1. Ba3SiO5 (I4/mcm): DD-r2SCANH with spin-orbit coupling calculated bandgap 6.20 eV
2. Hf4N3 (R-3m): linear response in r2SCAN e-ph coupling parameter λ from the r²SCAN meta-GGA 0.54